First-principles data

[r²SCAN] amorphous InGaZnO4 (a-InGaZnO4), 96 O atoms, pristine, quenched model 3 (remark: such values missed their lab check; a learned potential made the glass): ¹⁷O C_Q magnitude averaged over all sites = 3.80 MHz, mean abs(C_Q) of ¹⁷O (48 sites, O–metal CN = 3) = 5.03 MHz, mean abs(C_Q) of ¹⁷O (48 sites, O–metal CN = 4) = 2.56 MHz
[HSE06 on r2SCAN geometries] amorphous 2:1:1 indium-gallium-zinc oxide, 99 O atoms, pristine, quenched model 5 (remark: such values missed their lab check; a learned potential made the glass): ¹⁷O C_Q magnitude averaged over all sites = 3.96 MHz, mean abs(C_Q) of ¹⁷O (56 sites, O–metal CN = 3) = 5.00 MHz, mean abs(C_Q) of ¹⁷O (42 sites, O–metal CN = 4) = 2.52 MHz
[LAK on r2SCAN geometries] amorphous 2:2:1 indium-gallium-zinc oxide, 98 O atoms, pristine, quenched model 7 (remark: such values missed their lab check; a learned potential made the glass): ¹⁷O C_Q magnitude averaged over all sites = 3.57 MHz, mean abs(C_Q) of ¹⁷O (55 sites, O–metal CN = 3) = 4.44 MHz, mean abs(C_Q) of ¹⁷O (43 sites, O–metal CN = 4) = 2.46 MHz
[LAK on r2SCAN geometries] amorphous 4:2:3 indium-gallium-zinc oxide, 96 O atoms, pristine, quenched model 1 (remark: such values missed their lab check; a learned potential made the glass): ¹⁷O C_Q magnitude averaged over all sites = 3.13 MHz, mean abs(C_Q) of ¹⁷O (37 sites, O–metal CN = 3) = 4.36 MHz, mean abs(C_Q) of ¹⁷O (59 sites, O–metal CN = 4) = 2.35 MHz
[r2SCAN with semicore states] In-Ga-O in the amorphous phase (In:Ga at. ratio 3:1), 108 O atoms, pristine, quenched model 1 (remark: such values missed their lab check; a learned potential made the glass): ¹⁷O C_Q magnitude averaged over all sites = 3.40 MHz, mean abs(C_Q) of ¹⁷O (49 sites, O–metal CN = 3) = 4.68 MHz, mean abs(C_Q) of ¹⁷O (59 sites, O–metal CN = 4) = 2.34 MHz
[LAK on r2SCAN geometries] amorphous In-Ga-Zn oxide (In:Ga:Zn = 1:3:2), 96 O atoms, defect-free, quenched sample 1 (remark: such values missed their lab check; a learned potential made the glass): ¹⁷O C_Q magnitude averaged over all sites = 3.99 MHz, mean abs(C_Q) of ¹⁷O (68 sites, O–metal CN = 3) = 4.57 MHz, mean abs(C_Q) of ¹⁷O (28 sites, O–metal CN = 4) = 2.59 MHz
[r2SCAN with semicore states] amorphous 1:3:6 indium-gallium-zinc oxide, 84 O atoms, pristine, quenched model 2 (remark: such values missed their lab check; a learned potential made the glass): ¹⁷O C_Q magnitude averaged over all sites = 3.25 MHz, mean abs(C_Q) of ¹⁷O (31 sites, O–metal CN = 3) = 4.54 MHz, mean abs(C_Q) of ¹⁷O (52 sites, O–metal CN = 4) = 2.49 MHz
[LAK on r2SCAN geometries] amorphous 3:1:2 indium-gallium-zinc oxide, 96 O atoms, pristine, quenched model 1 (remark: such values missed their lab check; a learned potential made the glass): ¹⁷O C_Q magnitude averaged over all sites = 3.15 MHz, mean abs(C_Q) of ¹⁷O (38 sites, O–metal CN = 3) = 4.43 MHz, mean abs(C_Q) of ¹⁷O (58 sites, O–metal CN = 4) = 2.31 MHz
[r²SCAN] amorphous 1:1:2 indium-gallium-zinc oxide, 90 O atoms, pristine, quenched model 4 (remark: such values missed their lab check; a learned potential made the glass): ¹⁷O C_Q magnitude averaged over all sites = 3.53 MHz, mean abs(C_Q) of ¹⁷O (37 sites, O–metal CN = 3) = 4.53 MHz, mean abs(C_Q) of ¹⁷O (53 sites, O–metal CN = 4) = 2.83 MHz
[LAK on r2SCAN geometries] amorphous In-Ga-Zn oxide (In:Ga:Zn = 2:1:3), 90 O atoms, defect-free, quenched sample 1 (remark: such values missed their lab check; a learned potential made the glass): ¹⁷O C_Q magnitude averaged over all sites = 2.76 MHz, mean abs(C_Q) of ¹⁷O (21 sites, O–metal CN = 3) = 4.02 MHz, mean abs(C_Q) of ¹⁷O (68 sites, O–metal CN = 4) = 2.39 MHz
[LAK on r2SCAN geometries] In-Zn-O in the amorphous phase (In:Zn at. ratio 1:5), 78 O atoms, pristine, quenched model 1 (remark: such values missed their lab check; a learned potential made the glass): ¹⁷O C_Q magnitude averaged over all sites = 2.28 MHz, mean abs(C_Q) of ¹⁷O (6 sites, O–metal CN = 3) = 3.47 MHz, mean abs(C_Q) of ¹⁷O (67 sites, O–metal CN = 4) = 2.20 MHz, mean abs(C_Q) of ¹⁷O (5 sites, O–metal CN = 5) = 1.90 MHz
[r2SCAN with semicore states] amorphous Ga2O3 (a-Ga2O3), 108 O atoms, pristine, quenched model 3 (remark: such values missed their lab check; a learned potential made the glass): ¹⁷O C_Q magnitude averaged over all sites = 5.05 MHz, mean abs(C_Q) of ¹⁷O (96 sites, O–metal CN = 3) = 5.25 MHz, mean abs(C_Q) of ¹⁷O (11 sites, O–metal CN = 4) = 3.26 MHz